- VN (vanadium nitride) (#187), Y diffusion via vacancies, at a V lattice site with a paired V vacancy, rich limits bounded by the pure elements or by spontaneously forming vacancies, no competing compounds included: optB86b-vdW on r²SCAN geometries (remark: the same calculation in r2SCAN missed its lab check; a structure wasn't relaxed in its final electronic state; diffusion in real samples may be far faster) activation energy of diffusion with equilibrium vacancies, V-rich 6.32 eV, activation energy of diffusion with equilibrium vacancies, N-rich 3.59 eV